Simulation summary

We ran r2SCAN on Mn diffusion along the Σ19 (331)[1-10] symmetric tilt grain boundary in fcc Cu (remark: this method missed its lab check) and found that its migration barrier of the Mn_Cu–V_Cu complex in the [11̄0] direction is 0.83 eV, its migration barrier of the Mn_Cu–V_Cu complex in the [116̄] direction is 1.05 eV, its manganese interstitial or interstitialcy migration barrier in the [11̄0] direction is 0.78 eV and its manganese interstitial or interstitialcy migration barrier in the [116̄] direction is 1.13 eV.